Calculated properties

compound & space group & case & functional & remark & result \\
\hline
a-Al$_2$O$_3$ with 7.2 F/nm² & - & reaction Al(acac)3* → Al vacancy + Al(acac)3(g) at a top Al atom (originally bonded to 2 O and 2 F), lateral cell area of 1.11 nm² & HSE06-D3(BJ)//r2SCAN+rVV10 & not checked against measurements; a state may be metastable; crowded by its periodic images; one patch of a glass that a learned potential made; the surface is metastable, as it has a lower form & desorption energy of the etch product 2.45 eV \\
wurtzite ZnO & P63mc & Y on Zn's site, in its lowest form at each charge & DD-r2SCAN & not checked against measurements & lowest principal value of the elastic dipole (positive if it expands the crystal) (charge +1, Fermi level at the valence band top) 7.8 eV; middle principal value of the elastic dipole (positive if it expands the crystal) (charge +1, Fermi level at the valence band top) 12.8 eV; highest principal value of the elastic dipole (positive if it expands the crystal) (charge +1, Fermi level at the valence band top) 12.8 eV \\
baddeleyite-type HfO$_2$ & - & vacant O site next to a substitutional La impurity at the Hf site (Va$_\text{O}$–La$_\text{Hf}$), charge +2, spin 1/2, on the O site with 3 Hf at a mean 2.08 Å, about C1 symmetry, nucleus: O with 3 Hf at 2.13 to 2.59 Å and 1 O at 2.39 Å, with the most spin & r2SCAN on HSE06 geometries & - & quadrupole coupling eQVzz/h of ¹⁷O -9.48 MHz; net spin on the atom (in its Voronoi cell) 0.630 electrons \\
fluorinated rutile SnO2(110), with 4.7 terminal F and 4.7 bridging F per nm² & - & surface O atom (bonded to 3 Sn; 3.3 Å below the surface's top heavy atom; one of 6 alike) & PBEsol ΔSCF on r2SCAN+rVV10 geometries & its lab check passed, but had no case like this & core-level O 1s binding energy (from the vacuum level, calibrated to one measured line) 538.82 eV; core-level O 1s binding-energy shift (relative to the substrate's own line) 0.30 eV \\
free-standing ZrO$_2$ slab (parent phase: antipolar orthorhombic Pbca, orientation: (100), cation layers: 6) & - & Miller indices referred to a 10.1 × 5.3 × 5.1 Å cell, under -3% biaxial strain, clean surfaces & HSE06 on r2SCAN+rVV10 geometries & not checked against measurements; the k-mesh can miss a band edge & electron affinity (from the bulk band edge, mean of both faces) 3.21 eV \\
amorphous InGaZnO4 (cooled at 3 K/ps) & - & O atom (bonded to 1 In and 1 Ga; to 1 In, 1 Ga and 1 Zn without the defect; 2.99 Å from the defect) at an O vacancy holding two H (charge 0; as two H on metals; the missing O was bonded to 2 In and 1 Zn; nearest metals In at 2.0 Å, In at 2.1 Å, Zn at 2.2 Å, Ga at 2.9 Å and Zn at 3.3 Å) & LAK on r2SCAN geometries & such values missed their lab check; a learned potential made the glass & quadrupole coupling C_Q of ¹⁷O 4.75 MHz \\
MoO* + * → Mo* + O* on Si-terminated tetragonal MoSi$_2$(112), with * a surface site & - & - & optB88-vdW//rev-vdW-DF2 & this method puts whole depositions too far uphill & reaction energy (each species adsorbed separately) 0.40 eV \\
the second transition state in the aqueous cleavage of the Si-Si bond of Si(SiH3)2(OH)-SiH3 (a cluster model of silicon) by HF with acetic acid & - & 3 further explicit waters, etchant at 1 mol/L, its parts already together, associative path; at this point: Si-Si breaks and H transfer & B3LYP-D4/C-PCM & - & Si-Si distance (bond to the leaving group) 3.610 Å; magnitude of the imaginary frequency 52 cm-1 \\